* KAg<sub>2</sub>CuO<sub>2</sub> [I4/mmm]: SOGGA average DOS within approximately ±0.2 eV of the Fermi level 0.140 states/eV per atom
* Hf<sub>2</sub>VRu [P4/mmm]: LDA (remark: not the ground state) average DOS within approximately ±0.2 eV of the Fermi level 1.323 states/eV per atom, mean Fermi speed 3.526 10⁵ m/s, highest spin magnetic moment among all atomic sites 0.000 Bohr magnetons, DOS spin polarization near E<sub>F</sub> -13.35 %